Calculated properties

Calculations on tetragonal zirconium titanate (ZrTiO4) (I-4m2, #119) with PBE yield an E_mix (ref. TiO2 and ZrO2, both I41/amd) of 28.38 meV per atom.

With LDA+U, we obtain for orthorhombic ZrTi3O8 (C222, #21) an E_mix (ref. TiO2 and ZrO2, both I41/amd) of 16.66 meV per atom.